polar orthorhombic (Pca21) ZrO2 with N on 3.12% of the anion sites and H on 3.12% of the anion sites, zero stress, Zr32O60N2H2 supercell, single domain, axis 1 ∥ long axis, axis 3 ∥ P (fluorite reference) | HSE06 hybrid DFT (remark: not checked against measurements) | piezoelectric stress constant e33: -1.00 C/m2 | piezoelectric stress constant e31: -1.76 C/m2 | piezoelectric stress constant e32: -1.63 C/m2 | piezoelectric stress constant e15: -0.28 C/m2 | piezoelectric stress constant e24: 0.58 C/m2
wz-AlN:Mg,Ta with 16.7% Mg and 8.33% Ta as percentages of all cation sites, (0001) film, 0% biaxial strain, one Al36Mg8Ta4N48 SQS, single-domain | r2SCAN+rVV10 (remark: not checked against measurements) | piezoelectric stress constant e33: 1.81 C/m2 | piezoelectric stress constant e31: -0.57 C/m2 | piezoelectric stress constant e15: -0.28 C/m2 | e31,f piezoelectric coefficient of a substrate-clamped film: -1.29 C/m2